Computed values

1. second intermediate in the aqueous cleavage of the W-N bond of WO2(OH)-NHWO2OH (a cluster model of the oxidised surface of a nitride of W) by HO2⁻ (keeping its O-O bond), 3 further explicit waters, etchant at 1 mol/L, a path on which the metal first binds the new group; at this point: with the bond whole and a new group other than water on the metal: ωB97M-V/SMD//B3LYP-D4 W-N Wiberg bond order (bond to the leaving group) 0.52, intrinsic atomic orbital charge on the central W 2.05 e, intrinsic atomic orbital charge on the leaving N -0.98 e
2. β-Si₃N₄(0001) termination carrying 6.0 OH + 6.0 NH per nm², C atom (in C8H25N4Ti; bonded to 3 H and N; one of 8 alike) of reacted Ti(NMe2)4 (turned into C8H25N4Ti (with H from the slab, on O)), at a coverage of 0.67/nm²: PBEsol ΔSCF on r2SCAN+rVV10 geometries (remark: its lab check passed, but had no case like this; the surface is metastable, as it has a lower form; other products may be lower) core-level C 1s binding energy (from the vacuum level of the adsorbate-free surface, calibrated to one measured line) 290.72 eV
3. (-111) facet of monoclinic HfO₂ hydroxylated to 2.3 terminal and 2.3 bridging OH sites per nm², band of the skeletal bend at Mo bonded to four F and three O (mixed with the Mo-F stretch of F bonded to Hf and Mo; skeletal bend at Hf bonded to two F and six O; one mode per cell) at the reacting site after the step O-MoF5* + H2O → O-MoF4(OH)* + HF (earlier: MoF6 binds at O-H and loses F as HF), 1.3 nm² supercell: r2SCAN+rVV10 (remark: such values missed their lab check in r2SCAN+rVV10; other bonds also changed, which the equation doesn't show; the product may have lower forms; less sure, as it couples to atoms that were held) harmonic wavenumber 358 cm-1, harmonic wavenumber with D in place of H 356 cm-1
4. aqueous oxidation of the Si-H bond of Si(OSiH3)(SiH3)2-H (a cluster model of silicon's native oxide) by peracetic acid with HF, 3 extra explicit H2O, preassociated etchant at 1 mol/L, multistep oxidation: PBE0-D3(BJ)/SMD//B3LYP-D4 (remark: this method missed its lab check; the change with temperature is unreliable) log10 of the Eyring rate per bond in s⁻¹ (80 °C, 1 mol/L of preassociated etchant) -2.7
5. first intermediate in the aqueous cleavage of the Si-N bond of Si(SiH3)2(NH2)-NHSiH3 (a cluster model of silicon-rich nitride) by H3PO4, 3 further explicit waters, etchant at 1 mol/L, associative path; at this point: adduct: ωB97M-V/SMD//B3LYP-D4 Si-N Wiberg bond order (bond to the leaving group) 0.77, intrinsic atomic orbital charge on the central Si 0.93 e, intrinsic atomic orbital charge on the leaving N -1.14 e, Si-O Wiberg bond order (new bond) 0.45
6. H-Ge(100) surface (2×1, 1 H on each dimer atom), etch step (*Ge)2(*GeH)Ge(OCH3) + HCl(g) → (*Ge)2GeCl(OCH3) + *GeH2 (HCl breaking the Ge-Ge dimer bond), 1.28 nm² supercell: HSE06-D3(BJ)//r2SCAN+rVV10 (remark: not checked against measurements) reaction energy (from the separated reactants to the product) -0.67 eV
7. hydroxyl-covered wurtzite-type ZnO(0001) bearing 5.6 bridge-bonded OH groups per square nanometer, Cl atom (bonded to Hf, and to Zn of the surface; one of 3 alike) of intact adsorbed HfCl4, at a coverage of 0.92/nm²: PBEsol ΔSCF on r2SCAN+rVV10 geometries (remark: not checked against measurements; the slab has an unscreened polarization field; a bond of the surface opens) core-level Cl 2p3/2 binding-energy shift (relative to Cl bonded to Hf in gaseous HfCl4) -3.72 eV
8. bare, unpassivated (110) InP, N atom (in C6H18N3Ti; bonded to 2 C and Ti, and to In of the surface) of the adsorbed product of the step Ti(NMe2)4 → Ti(NMe2)3* + NMe2*, at a coverage of 0.68/nm²: r2SCAN on r2SCAN+rVV10 geometries (remark: the product may have lower forms) Bader charge of N (ground state) -1.25 e, Bader charge of N (with the core hole, counting its charge) -1.20 e, adsorbate's gain of Bader electrons with the core hole (which overstates the charge transfer) 0.30